Computed values

With RPBE, we obtain for Au (gold) (space group Fm-3m) (fully relaxed (110)[1-10] shear deformation) (remark: so low a stress is rough, and there may be a later peak) a shear stress (true) at 1.4% applied shear strain of 0.13 GPa, a shear stress (true) at 3.5% applied shear strain of 0.32 GPa, a shear stress (true) at 7% applied shear strain of 0.56 GPa, a shear stress (true) at 10.5% applied shear strain of 0.69 GPa, a shear stress (true) at 12.2% applied shear strain of 0.72 GPa and a shear stress (true) at 14% applied shear strain of 0.73 GPa.
With r²SCAN, we obtain for C (carbon) (space group Fd-3m) (fully relaxed (110)[1-10] shear deformation) a shear stress (true) at 1.4% applied shear strain of 6.96 GPa, a shear stress (true) at 3.5% applied shear strain of 17.4 GPa, a shear stress (true) at 7% applied shear strain of 34.6 GPa, a shear stress (true) at 10.5% applied shear strain of 51.4 GPa, a shear stress (true) at 14% applied shear strain of 67.6 GPa and a shear stress (true) at 17.5% applied shear strain of 83.2 GPa.
Calculations on Ta (tantalum) (space group Im-3m) (fully relaxed (110)[1-10] shear deformation) with RPBE yield a shear stress (true) at 14% applied shear strain of 4.41 GPa and a shear stress (true) at 17.5% applied shear strain of 5.73 GPa.
With r²SCAN, we obtain for GaN (space group P63mc) (wurtzite structure, in shear on (0001) along [1-100], other stresses relaxed) a shear stress (true) at 21% applied shear strain of 17.2 GPa, a shear stress (true) at 24.5% applied shear strain of 19.0 GPa, a shear stress (true) at 28% applied shear strain of 20.3 GPa, a shear stress (true) at 31.5% applied shear strain of 21.2 GPa, a shear stress (true) at 33.3% applied shear strain of 21.4 GPa and a shear stress (true) at 35% applied shear strain of 21.2 GPa.
Calculations on TaN (space group P-6m2) (WC-type structure, under a constant hydrostatic pressure of 8 GPa, in shear on (0001) along [1-100], other stresses relaxed, stress and strain counted from the hydrostatic state) with RPBE yield a shear stress (true) at 15.6% applied shear strain of 27.6 GPa, a shear stress (true) at 17.5% applied shear strain of 27.0 GPa and a shear stress (true) at 21% applied shear strain of 24.3 GPa.
Calculations on ZnO (zinc oxide) (space group P6_3mc) (wurtzite, (0001)[1-100] shear, all other stress components relaxed) with PBEsol yield a shear stress (true) at 21% applied shear strain of 6.50 GPa, a shear stress (true) at 24.5% applied shear strain of 7.16 GPa, a shear stress (true) at 28% applied shear strain of 7.65 GPa, a shear stress (true) at 31.5% applied shear strain of 7.96 GPa, a shear stress (true) at 33.3% applied shear strain of 7.98 GPa and a shear stress (true) at 35% applied shear strain of 7.97 GPa.
With PBEsol, we obtain for CoSi2 (cobalt disilicide) (space group Fm-3m) (fluorite structure, (001)[100] shear, other stress components relaxed) (remark: past the first instability in r2SCAN) a shear stress (true) at 10.5% applied shear strain of 7.00 GPa, a shear stress (true) at 12.2% applied shear strain of 7.38 GPa, a shear stress (true) at 14% applied shear strain of 7.56 GPa, a shear stress (true) at 14.9% applied shear strain of 7.61 GPa, a shear stress (true) at 15.8% applied shear strain of 7.71 GPa and a shear stress (true) at 17.5% applied shear strain of 8.09 GPa.
With PBEsol, we obtain for HfO2 (hafnia) (space group P2_1/c) (baddeleyite form, lattice parameters a < b < c, monoclinic angle β = 100°, under (101)[010] shear stress only) a shear stress (true) at 1.4% applied shear strain of 1.45 GPa, a shear stress (true) at 3.5% applied shear strain of 3.57 GPa, a shear stress (true) at 7% applied shear strain of 6.87 GPa, a shear stress (true) at 10.5% applied shear strain of 9.68 GPa, a shear stress (true) at 14% applied shear strain of 11.8 GPa and a shear stress (true) at 17.5% applied shear strain of 13.0 GPa.
With r²SCAN, we obtain for an ordered alloy with Ge substituting for 1 of 8 Si atoms in Si (silicon) (space group Fd-3m) (electrically neutral P-43m cell of Si7Ge, shear loading along [11-2] on (111), fully relaxed apart from the imposed shear) a shear stress (true) at 1.4% applied shear strain of 0.82 GPa, a shear stress (true) at 3.5% applied shear strain of 1.97 GPa, a shear stress (true) at 7% applied shear strain of 3.75 GPa, a shear stress (true) at 10.5% applied shear strain of 5.25 GPa, a shear stress (true) at 14% applied shear strain of 6.43 GPa and a shear stress (true) at 17.5% applied shear strain of 7.31 GPa.
With r²SCAN, we obtain for ZrN (zirconium nitride) (space group Fm-3m) (fully relaxed (111)[11-2] shear deformation) a shear stress (true) at 1.4% applied shear strain of 2.43 GPa, a shear stress (true) at 3.5% applied shear strain of 6.15 GPa, a shear stress (true) at 7% applied shear strain of 12.5 GPa, a shear stress (true) at 10.5% applied shear strain of 18.4 GPa, a shear stress (true) at 14% applied shear strain of 23.8 GPa and a shear stress (true) at 17.5% applied shear strain of 28.3 GPa.
Calculations on an ordered alloy with B on 1 of 8 Ga sites in GaAs (space group F-43m) (neutral Ga7BAs8 cell of symmetry F-43m, in shear on (111) along [11-2], other stresses relaxed) with RPBE yield a shear stress (true) at 21% applied shear strain of 4.94 GPa, a shear stress (true) at 24.5% applied shear strain of 5.19 GPa, a shear stress (true) at 28% applied shear strain of 5.32 GPa, a shear stress (true) at 31.5% applied shear strain of 5.29 GPa and a shear stress (true) at 35% applied shear strain of 3.93 GPa.
Calculations on InP (space group F-43m) (under a constant hydrostatic pressure of 4 GPa, in shear on (111) along [11-2], other stresses relaxed, stress and strain counted from the hydrostatic state) with r²SCAN yield a shear stress (true) at 42% applied shear strain of 3.66 GPa.
With PBEsol, we obtain for Mo (space group Im-3m) (under a constant hydrostatic tension of 2 GPa, in shear on (112) along [-1-11], other stresses relaxed, stress and strain counted from the hydrostatic state) a shear stress (true) at 1.4% applied shear strain of 1.93 GPa, a shear stress (true) at 3.5% applied shear strain of 4.75 GPa, a shear stress (true) at 7% applied shear strain of 9.00 GPa, a shear stress (true) at 10.5% applied shear strain of 12.7 GPa, a shear stress (true) at 14% applied shear strain of 15.1 GPa and a shear stress (true) at 17.5% applied shear strain of 16.0 GPa.
Calculations on AlN (aluminum nitride) (space group P6_3mc) (wurtzite, (10-10)[0001] shear, all other stress components relaxed) with r²SCAN yield a shear stress (true) at 21% applied shear strain of 24.2 GPa and a shear stress (true) at 24.5% applied shear strain of 27.4 GPa.
Calculations on Rh (rhodium metal) (space group Fm-3m) (fully relaxed (110)[001] shear deformation) with RPBE yield a shear stress (true) at 1.4% applied shear strain of 2.45 GPa, a shear stress (true) at 3.5% applied shear strain of 6.09 GPa, a shear stress (true) at 7% applied shear strain of 11.9 GPa and a shear stress (true) at 10.5% applied shear strain of 17.1 GPa.
With RPBE, we obtain for MgO (magnesium oxide) (space group Fm-3m) (fully relaxed (110)[1-10] shear deformation) a shear stress (true) at 1.4% applied shear strain of 1.12 GPa, a shear stress (true) at 3.5% applied shear strain of 2.76 GPa, a shear stress (true) at 7% applied shear strain of 5.32 GPa, a shear stress (true) at 10.5% applied shear strain of 7.50 GPa and a shear stress (true) at 14% applied shear strain of 9.20 GPa.
With PBEsol, we obtain for W (tungsten) (space group Im-3m) (fully relaxed (123)[-1-11] shear deformation) a shear stress (true) at 1.4% applied shear strain of 2.26 GPa, a shear stress (true) at 3.5% applied shear strain of 5.59 GPa, a shear stress (true) at 7% applied shear strain of 10.6 GPa, a shear stress (true) at 10.5% applied shear strain of 14.6 GPa, a shear stress (true) at 14% applied shear strain of 17.3 GPa and a shear stress (true) at 17.5% applied shear strain of 18.3 GPa.
With PBEsol, we obtain for ZrB2 (zirconium diboride) (space group P6/mmm) (AlB2 prototype, fully relaxed shear in the (0001)[2-1-10] slip system) (remark: past the first instability in r2SCAN) a shear stress (true) at 24.5% applied shear strain of 43.6 GPa, a shear stress (true) at 28% applied shear strain of 44.1 GPa and a shear stress (true) at 31.5% applied shear strain of 43.1 GPa.
With r²SCAN, we obtain for WSi2 (tungsten disilicide) (space group I4/mmm) (C11b crystal, shear plane (001), shear direction [100], cell otherwise free to relax) a shear stress (true) at 21% applied shear strain of 38.4 GPa.